DFT results

When BaRh4B (space group P6/mmm) is calculated with r2SCAN, the mean interband ε2 from 800 to 2500 nm is 44.
When AsCaNi (space group I4_1md, no. 109) is calculated with r2SCAN, the mean interband ε2 from 800 to 2500 nm is 14.